surface obtained from clean α-Al2O3(0001) by exchanging 5.1 O/nm² for 2 F apiece, 1.37 nm² cell by r²SCAN+rVV10 => initial mean Bader charge of surface Al later bonded to 1 added F 2.58 e, mean net atomic charge (Bader) after modification, surface Al with 1 added F neighbours 2.60 e, d_bb(Al–O), mean over intact back bonds, before modification, surface Al bonded to 1 added F 1.844 Å, mean bond distance from surface Al carrying 1 added F to its back-bonded O neighbors, intact bonds, after modification 1.857 Å